r2SCAN gives Bi₂ZnCa₂ (No. 51) a volumetric mass density of 6.29 g/cm³, a formation energy ΔEcp relative to the most competing phases of 32 meV per atom, an atomisation energy per atom of 2.80 eV/atom and a total DOS at the Fermi energy of 0.081 per eV per atom.
r2SCAN+rVV10 predicts that BeP₂O₆ (No. 169) has a volumetric mass density of 1.88 g/cm³ and an atomisation energy per atom of 5.61 eV/atom.